Simulation summary

| formula | symmetry | method | transverse acoustic velocity v$_T$ in polycrystalline form [km s⁻¹] | θ$_D$ from elastic constants [K] |
|---|---|---|---|---|
| Al$_2$GaBN$_4$ | No. 82 | DFT-PBEsol | 5.836 | 913.9 |
| CdZn$_3$RhY | No. 160 | SOGGA | 2.661 | 348.7 |
| Co$_5$Rh$_4$ | No. 139 | DFT-PBEsol | 3.343 | 485.8 |
| PtNi$_3$Nb$_8$ | No. 12 | MACE-MPA-0 (machine-learned potential) | 2.048 | 273.4 |
| Fe4As4SbP3 | Cm | PET-OMat-S (machine-learned potential) | 3.822 | 511.9 |
| Ba2CaAg2S4 | C2/m | DFT-PBEsol | 2.331 | 270.1 |
| RbK3ZnP2 | R3m, No. 160 | PET-MAD-S 1.6 (machine-learned potential) | 1.869 | 190.0 |
| Ga$_4$Pd$_2$Cu$_2$Y$_3$ | No. 8 | PET-MAD-S 1.6 (machine-learned potential) | 2.302 | 291.1 |
| Ca2Pb2Te3S | I4/mmm | DFT-PBEsol | 2.017 | 213.6 |
| AlFeCo$_2$ | No. 139 | DFT-PBEsol | 3.828 | 568.3 |
| ScAlNa$_2$TeSe$_3$ | No. 12 | PET-OMat-S (machine-learned potential) | 2.414 | 275.4 |
| AlZr$_2$Hf$_4$As$_2$ | No. 38 | DFT (r2SCAN) | 2.649 | 324.5 |
| Ga$_2$ZnSeTe$_3$ | No. 1 | DFT-PBEsol | 1.975 | 214.6 |
| IrMoRe$_2$Ta$_4$ | No. 47 | DFT-PBEsol | 2.703 | 356.7 |
| TaBaSbO$_6$ | No. 149 | MACE-MPA-0 (machine-learned potential) | 2.594 | 338.6 |
| Sr4SbAsBr2 | I-4m2 | SevenNet-0 (machine-learned potential) | 1.813 | 185.6 |
| ordered YCu$_4$Al$_{1.5}$Ga$_{0.5}$ | No. 115 | SevenNet-l3i5 (machine-learned potential) | 2.295 | 311.5 |
| BiAg$_6$SbS$_4$Se$_4$ | No. 1 | PET-MAD-S 1.6 (machine-learned potential) | 1.256 | 142.4 |
| ordered Cs$_2$PdTe$_{1.5}$Se$_{0.5}$ | No. 6 | DFT-PBEsol | 1.055 | 108.1 |
| Ga$_2$Cs$_2$P$_2$O | No. 12 | DFT-PBEsol | 2.206 | 251.0 |
| ordered Zn$_{0.5}$Cd$_{2.5}$BeS$_2$Te$_2$ | No. 8 | PET-OMAD-S+D3(BJ) (machine-learned potential) | 1.901 | 218.8 |
| ordered Nb$_{0.75}$Ta$_{0.25}$W$_{1.5}$Mo$_{0.5}$ | No. 71 | DFT (r2SCAN) | 2.772 | 363.3 |
| Ru4Sb3AsS4 | P1 | PET-OMAD-S (machine-learned potential) | 3.356 | 426.2 |
| Hg$_2$MgS$_3$ | No. 36 | DFT-PBEsol | 1.652 | 191.2 |
| SrCaScAg4Ge3 | I212121 | PET-MAD-S 1.6 (machine-learned potential) | 2.002 | 239.3 |
| ordered Ga$_2$Se$_{0.5}$S$_{1.5}$Te | No. 8 | DFT-PBEsol | 2.042 | 227.3 |
| Zn$_2$PdCu$_3$Ca | No. 42 | PET-OMAD-S (machine-learned potential) | 2.187 | 298.4 |
| In$_4$Rh$_5$Mn | No. 123 | DFT-PBEsol | 2.423 | 323.6 |
| IrRhAu4Zn10 | Cmmm | PET-OMAD-S (machine-learned potential) | 1.876 | 258.8 |
| ordered Cs$_{0.75}$Rb$_{0.25}$BrF | No. 38 | DFT-PBEsol | 1.361 | 147.6 |
| Zr6In4AlGa | I4/mmm, No. 139 | hybrid DFT (HSE06) | 2.868 | 344.7 |
| Al$_3$Au$_3$SeS$_5$ | No. 8 | MACE-MPA-0 (machine-learned potential) | 2.101 | 257.0 |